Calculations on CoGeMnRh (space group F$\bar{4}$3m, #216) with DFT-PBEsol (remark: without LO-TO splitting) yield a highest phonon wavenumber at q = 0 (without LO–TO splitting) of 256 cm^-1.
With PET-OMAD-S (machine-learned potential), we obtain for GaN$_8$Sc$_6$Y (space group C2, #5) (remark: without LO-TO splitting) a highest phonon wavenumber at q = 0 (without LO–TO splitting) of 671 cm^-1.
Calculations on Na3ClBr2 (space group P-3m1) with HSEsol+SOC (remark: without LO-TO splitting) yield a highest phonon wavenumber at q = 0 (without LO–TO splitting) of 217 cm^-1.
With SevenNet-0 (machine-learned potential), we obtain for BeMg3Te4 (space group P-4m2) (remark: without LO-TO splitting) a highest phonon wavenumber at q = 0 (without LO–TO splitting) of 436 cm^-1.
With SevenNet-0 (machine-learned potential), we obtain for CdMnSi (space group P4/nmm, #129) (remark: not the ground state; doubtful: it relaxed to a cell whose proportions differ from the given one's by over 8%; without LO-TO splitting) a highest phonon wavenumber at q = 0 (without LO–TO splitting) of 340 cm^-1.
With r2SCAN+D3(BJ), we obtain for C22H4F8O2 (space group P-1) (remark: without LO-TO splitting) a highest phonon wavenumber at q = 0 (without LO–TO splitting) of 3226 cm^-1.
With MACE-MPA-0 (machine-learned potential), we obtain for Pd$_2$ScTe$_3$ (space group P$\bar{3}$m1, #164) (remark: without LO-TO splitting) a highest phonon wavenumber at q = 0 (without LO–TO splitting) of 182 cm^-1.
Calculations on F$_6$SrTi (space group R$\bar{3}$m, #166) with DFT-PBEsol (remark: without LO-TO splitting) yield a highest phonon wavenumber at q = 0 (without LO–TO splitting) of 619 cm^-1.